DFT-PBEsol run on TiNbSi4 (space group C2/m), (001) surface, 14.3 Å film finished: surface formation energy = 1.74 J/m^2
DFT (r2SCAN) run on tetragonal TiIr2Ga (100) (space group I4/mmm), 6.1 Å thick layer finished: surface formation energy = 2.63 J/m^2
hybrid DFT (HSE06) run on monoclinic Mo2Rh2Pt5 (100) (space group C2/m), 8.2 Å thick layer (remark: doubtful: it includes the strain energy of another functional's geometry) finished: surface formation energy = 2.28 J/m^2
HISS run on rhombohedral Pt3Cu4 (11-20) (space group R3m), 6.7 Å thick layer (remark: doubtful: it includes the strain energy of another functional's geometry) finished: surface formation energy = 1.91 J/m^2